Calculated properties

Heusler MnRh$_{2}$Al(110) surface, 6.3 Å film by HSE -> net magnetization 1.3 μB/atom
Ti3Co8Al (Pmmm) by r²SCAN (remark: doubtful: it relaxed to a cell whose proportions differ from the given one's by over 8%) -> net magnetization 0.4 μB/atom
D019 Fe3Ge (P63/mmc) by HSE -> net magnetization 2.0 μB/atom [experimental value: saturation moment per atom = 1.43 μB (Ni3Sn type)]
Co$_{2}$Ag$_{2}$Cu, thin (001)-oriented layer, about 11 Å thick (on the ordered crystal's own axes), with In for the outermost Ag by GGA-PBEsol -> net magnetization 0.6 μB/atom
monoclinic Fe$_{2}$Nb$_{2}$O$_{7}$(010) surface (C2/m), 8.1 Å film by HSE -> net magnetization 0.7 μB/atom
tetragonal Mn$_{2}$Pd$_{3}$ (I4/mmm) by GGA-PBEsol (remark: not the ground state) -> net magnetization 1.8 μB/atom
rhombohedral FeCuO$_{3}$(0001) surface (R-3), 13.6 Å film by r2SCAN+rVV10 (remark: not the ground state) -> net magnetization 0.6 μB/atom
hexagonal MnFe$_{2}$Co(11-20) surface (P-6m2), 6.1 Å film by r²SCAN -> net magnetization 2.9 μB/atom
rhombohedral NaCrSe$_{2}$(11-20) surface (R3m), 7.4 Å film by r²SCAN -> net magnetization 0.8 μB/atom
Zr2VN3 (Immm), (010) surface, 4.5 Å film by r²SCAN -> net magnetization 0.3 μB/atom
tetragonal europium(II) molybdate (EuMoO$_{4}$) (I4$_{1}$/a), (001) face, 8.6 Å film by GGA-PBEsol -> net magnetization 1.2 μB/atom
monoclinic HfVO$_{4}$(100) surface (C2/m), 6.0 Å film by HSE -> net magnetization 0.2 μB/atom
hexagonal CoNi(11-20) surface (P-6m2), 3.7 Å film by GGA-PBEsol -> net magnetization 1.3 μB/atom
hexagonal close-packed nickel(11-20) surface, 7.3 Å film by WC -> net magnetization 0.7 μB/atom
tetragonal Co$_{8}$Cu(001) surface (I4/mmm), 3.5 Å film by r²SCAN -> net magnetization 1.7 μB/atom
tetragonal GdPt$_{2}$Si$_{2}$ (P4/nmm) by HSE -> net magnetization 1.4 μB/atom
Fe6PtNi2 (C2/m), (100) surface, 10.5 Å film by HSE -> net magnetization 2.3 μB/atom
tetragonal V$_{2}$CoOs (P4/mmm) by GGA-PBEsol -> net magnetization 0.6 μB/atom
CrGe2F6 (P-1) by HSE06+SOC -> net magnetization 0.4 μB/atom
tetragonal Rb$_{2}$NiCl$_{5}$ (I4mm) by vdW-DF2 -> net magnetization 0.1 μB/atom
tetragonal Co$_{4}$Pt$_{3}$Pd$_{2}$Ni(110) surface (P4/mmm), 5.6 Å film by HSE (remark: doubtful: the cells may be in different spin or electronic states, so their differences needn't come from the stated change) -> net magnetization 1.2 μB/atom
monoclinic BaCa$_{3}$Ru$_{4}$O$_{12}$ (Pm) by MS-PBEl (remark: doubtful) -> net magnetization 0.4 μB/atom
Fr2NaFeCl6 (Fm-3m), (110) surface, 14.6 Å film by HSE -> net magnetization 0.5 μB/atom
Y2FeAl6 (Fm-3m) by GGA-PBEsol (remark: doubtful) -> net magnetization 0.0 μB/atom